DFT results

Calculations on the point defect W$_{Si}$ in 4H-SiC (4H, Si(k) site, neutral charge state, 2 unpaired electrons, defect concentration 1×10²⁰ cm⁻³, directionally averaged) with PBEsol (partly with r2SCAN force constants) + T-matrix and Boltzmann transport (remark: the same calculation in r2SCAN missed its lab check; leaves out scattering by the defect's spin or reorientation; from a small supercell, whose images affect the defect strongly) yield a lattice thermal conductivity at 300 K (with only the defect's mass change) of 135 W/(m K) and a lattice thermal conductivity at 300 K (with only the defect's force-constant change) of 234 W/(m K).